Simulation summary

## SiC (P3m1), Ru_{Si} center (site 5 of 5), 1 in 20
hybrid DFT (HSE06) results
remark: doubtful: it includes the strain energy of another functional's geometry
ΔE_sub: 3.82 eV

## Sc₆PtSe₂ (P-62m)
HSEsol results
calculated energy gap: 0.00 eV